the Bethe-Salpeter equation for an X-ray absorption spectrum (on r2SCAN's bands) predicts that Ba3 Bi2 O9 Te1 in P-3c1, #165 (remark: at one of O's 2 sites) has a cross-section at the first peak of the O K edge by the Bethe-Salpeter equation of 1.24 Mb. the Bethe-Salpeter equation for an X-ray absorption spectrum (on r2SCAN's bands) gives orthorhombic lanthanum dititanate in Cmc2_1, #36 (remark: at one of O's 7 sites) a cross-section at the first peak of the O K edge by the Bethe-Salpeter equation of 1.46 Mb. the Bethe-Salpeter equation for an X-ray absorption spectrum (on r2SCAN's bands) gives yttrium calcium oxoborate in Cm, #8 (element: O, site: O2) a cross-section at the first peak of the O K edge by the Bethe-Salpeter equation of 2.11 Mb. the Bethe-Salpeter equation for an X-ray absorption spectrum (on r2SCAN's bands) gives Ba1 O6 Sr5 in C2/m, #12 a cross-section at the first peak of the O K edge by the Bethe-Salpeter equation of 2.18 Mb. the Bethe-Salpeter equation for an X-ray absorption spectrum (on r2SCAN's bands) gives CePa2O7 in Immm (remark: at one of O's 3 sites) a cross-section at the first peak of the O K edge by the Bethe-Salpeter equation of 1.77 Mb. the Bethe-Salpeter equation for an X-ray absorption spectrum (on r2SCAN's bands) gives orthorhombic bismuth metasilicate in Cmc2_1, #36 (remark: at one of O's 3 sites) a cross-section at the first peak of the O K edge by the Bethe-Salpeter equation of 1.67 Mb. the Bethe-Salpeter equation for an X-ray absorption spectrum (on r2SCAN's bands) gives Hf1 O5 Y2 in Cmcm, #63 (remark: at one of O's 3 sites) a cross-section at the first peak of the O K edge by the Bethe-Salpeter equation of 2.94 Mb. the Bethe-Salpeter equation for an X-ray absorption spectrum (on r2SCAN's bands) gives brownmillerite dicalcium aluminate (remark: at one of O's 3 sites) a cross-section at the first peak of the O K edge by the Bethe-Salpeter equation of 1.75 Mb. the Bethe-Salpeter equation for an X-ray absorption spectrum (on r2SCAN's bands) gives thallium(I) orthoborate in P6_3/m, #176 a cross-section at the first peak of the O K edge by the Bethe-Salpeter equation of 1.54 Mb. the Bethe-Salpeter equation for an X-ray absorption spectrum (on r2SCAN's bands) gives Al2(C8H22N2)(PO4)2F2 in P-1, #2 (element: O, site: O4) (remark: at one of O's 4 sites) a cross-section at the first peak of the O K edge by the Bethe-Salpeter equation of 2.67 Mb. the Bethe-Salpeter equation for an X-ray absorption spectrum (on r2SCAN's bands) predicts that magnesium orthovanadate in C2/m, #12 (remark: at one of O's 3 sites) has a cross-section at the first peak of the O K edge by the Bethe-Salpeter equation of 1.69 Mb. the Bethe-Salpeter equation for an X-ray absorption spectrum (on r2SCAN's bands) predicts that O6 Rh1 Sc1 Sr3 in R-3c, #167 has a cross-section at the first peak of the O K edge by the Bethe-Salpeter equation of 1.75 Mb. the Bethe-Salpeter equation for an X-ray absorption spectrum (on r2SCAN's bands) predicts that octalithium silicate in P6_3cm, #185 has a cross-section at the first peak of the O K edge by the Bethe-Salpeter equation of 3.05 Mb. the Bethe-Salpeter equation for an X-ray absorption spectrum (on r2SCAN's bands) predicts that O3 Rb2 Zn2 in P2_1/c, #14 (remark: at one of O's 2 sites) has a cross-section at the first peak of the O K edge by the Bethe-Salpeter equation of 1.76 Mb.